Crystal & Symmetry & Method & Result \\
\hline
LaCuNb2O7Br & P4/mmm & r2SCAN & C11 271 GPa; C12 47.9 GPa; C13 124 GPa; C33 309 GPa; C44 37.1 GPa; C66 54.1 GPa \\
CrCo2Ni6 & Fmmm & r2SCAN & C11 272 GPa; C12 170 GPa; C13 149 GPa; C22 280 GPa; C23 148 GPa; C33 300 GPa \\